Formula & Space group & Case & Functional & Remark & Result \\
\hline
ordered PtSe$_{0.125}$S$_{0.875}$ & #1 & +1.6% uniaxial strain parallel to [010] & CHGNet 0.3.0 (machine-learned potential) & - & energy relative to the unstrained structure 0.602 meV/atom; axial stress under uniaxial loading (tensile positive) 0.707 GPa \\
Nb$_{2}$Li$_{2}$SeTe$_{3}$ & #156 & 4 GPa & LDA & - & volume 19.4 Å3/atom \\
GaAu$_{2}$NiSc$_{4}$ & #166 & - & r2SCAN & - & heat of formation -0.71 eV/atom \\
CdIn2S4 & R-3m & on the lattice of CdBi2S4 & HSE06+D3 & - & average nearest-neighbor distance 2.640 Å; In-site bond length averaged over the 6 nearest neighbours 2.721 Å \\
scheelite-type calcium molybdate & - & shear strain of +6.75% between the [110] and [001] directions & HSE06 & doubtful & harmonic average of the effective mass of holes over crystal directions 2.168 m_0 \\
GaCoRuTa & #216 & (111) plane strained biaxially by +2%, remaining dimensions unchanged & LDA (VWN) & - & net spin moment 0.20 μB/atom \\
MoMn2AlB4 & Pmmm & - & PBEsol & - & polycrystalline longitudinal elastic wave velocity v$_{l}$ 8.353 km s⁻¹; transverse acoustic velocity v$_{T}$ in polycrystalline form 4.990 km s⁻¹; Debye temperature from elastic wave velocities 790.6 K \\
GaSnNi$_{4}$Ti$_{2}$ & #123 & - & PBEsol & - & volume 13.3 Å3/atom \\